Computed values

Q: What does DFT (LDA) give for NbMoO4 (niobium molybdenum oxide) in Cm, #8?
A: The density of states within about 0.2 eV of the Fermi level is 0.341 states/eV per atom.